Formula & Space group & Method & Result \\
\hline
PtInF$_{6}$ & P-1 & r2SCAN meta-GGA & T$_{MF}$ 4.4 K; Curie–Weiss θ -3.5 K; magnon bandwidth W 2.7 meV; speed of the fastest magnons 1.9 km/s \\
Rb$_{3}$Co$_{2}$Cl$_{8}$ & R-3m & HSE06 hybrid DFT & computed minimum direct energy gap 0.15 eV \\
hcp In & P63/mmc & r2SCAN meta-GGA & ε″ (interband, 0.5 eV) 71; ε″ (interband, 0.75 eV) 98; ε″ (interband, 1 eV) 52; ε″ (interband, 1.25 eV) 49; ε″ (interband, 1.5 eV) 28; ε″ (interband, 2 eV) 9.1 \\
Ge$_{2}$OF$_{2}$ & C2/m & r²SCAN with spin–orbit coupling & r2SCAN-calculated gap including spin-orbit effects 3.53 eV \\